Calculations on rhombohedral YCsTe₂ (R-3m, #166) with LDA yield a volume per atom of 37 Å^3/atom.